Computed values

Compound  Symmetry  Case  Functional  Result
(001)-oriented monoclinic Ta3Ge4Si2 surface  C2  20.0 Å thick film  PBEsol  avg. NN distance r_NN 2.599 angstrom; geometric slab thickness excluding atomic radii 18.41 angstrom; separation of the closest pair of atoms 2.544 angstrom
B2 HfCo  Pm-3m  (110) surface, 4.4 Å film  PBEsol  avg. NN distance r_NN 2.469 angstrom; geometric slab thickness excluding atomic radii 2.234 angstrom; separation of the closest pair of atoms 2.469 angstrom
trigonal CaMg2Sb2 (calcium magnesium antimonide)  P-3m1  (0001)-oriented surface, 14.9 Å thick film  PBEsol  avg. NN distance r_NN 2.882 angstrom; geometric slab thickness excluding atomic radii 12.49 angstrom; separation of the closest pair of atoms 2.751 angstrom
(100)-oriented orthorhombic Co-Pd compound Co2Pd surface  Immm  5.2 Å thick film  PBEsol  avg. NN distance r_NN 2.382 angstrom; geometric slab thickness excluding atomic radii 3.989 angstrom; separation of the closest pair of atoms 2.326 angstrom
(110)-oriented tetragonal TiNbCN surface  P4/mmm  8.7 Å thick film  PBEsol  avg. NN distance r_NN 2.076 angstrom; geometric slab thickness excluding atomic radii 6.738 angstrom; separation of the closest pair of atoms 1.981 angstrom
trigonal VPBr  P3m1  2D form, 1L  PBE+D3(BJ)  avg. NN distance r_NN 2.433 angstrom; vertical distance between the top and bottom atoms 2.978 angstrom; a-axis lattice constant 3.438 angstrom
MnFeTe2  P-3m1  (11-20) surface, 4.1 Å film  PBE  avg. NN distance r_NN 2.679 angstrom; geometric slab thickness excluding atomic radii 3.174 angstrom; separation of the closest pair of atoms 2.671 angstrom
trigonal K2PtSi2 (potassium platinum silicide)  P-3m1  (11-20)-oriented surface, 8.6 Å thick film  r2SCAN  avg. NN distance r_NN 2.639 angstrom; geometric slab thickness excluding atomic radii 5.963 angstrom; separation of the closest pair of atoms 2.127 angstrom
ThCu2Si2  I4/mmm  (100) surface, 4.1 Å film  r2SCAN  avg. NN distance r_NN 2.483 angstrom; geometric slab thickness excluding atomic radii 2.078 angstrom; separation of the closest pair of atoms 2.357 angstrom
tetragonal niobium phosphide (NbP)  I4_1md  (110)-oriented surface, 5.9 Å thick film  PBE  avg. NN distance r_NN 2.468 angstrom; geometric slab thickness excluding atomic radii 4.827 angstrom; separation of the closest pair of atoms 2.378 angstrom
orthorhombic Ge2SeS  Pmc2_1  2D form, 1L  rev-vdW-DF2  avg. NN distance r_NN 2.468 angstrom; vertical distance between the top and bottom atoms 2.505 angstrom; a-axis lattice constant 3.832 angstrom; b-axis lattice constant 4.281 angstrom
(100)-oriented B27 titanium monosilicide surface  -  9.8 Å thick film  PBE  avg. NN distance r_NN 2.462 angstrom; geometric slab thickness excluding atomic radii 8.158 angstrom; separation of the closest pair of atoms 2.383 angstrom
monoclinic Na2LiCo3O6 (sodium lithium cobalt oxide)  C2/m  (100)-oriented surface, 18.9 Å thick film  PBE  avg. NN distance r_NN 1.992 angstrom; geometric slab thickness excluding atomic radii 17.24 angstrom; separation of the closest pair of atoms 1.842 angstrom
In4BrCl3  -  2D form  PBEsol  avg. NN distance r_NN 2.838 angstrom; vertical distance between the top and bottom atoms 3.540 angstrom; a-axis lattice constant 6.118 angstrom; avg. distance from Cl to its 5 NNs 3.060 angstrom; avg. distance from Br to its 5 NNs 3.081 angstrom
(11-20)-oriented rhombohedral Ti-Rh compound TiRh surface  R-3m  10.2 Å thick film  PBEsol  avg. NN distance r_NN 2.566 angstrom; geometric slab thickness excluding atomic radii 8.804 angstrom; separation of the closest pair of atoms 2.468 angstrom
Al2NP  R3m  (11-20) surface, 10.3 Å film  PBEsol  avg. NN distance r_NN 1.992 angstrom; geometric slab thickness excluding atomic radii 9.842 angstrom; separation of the closest pair of atoms 1.826 angstrom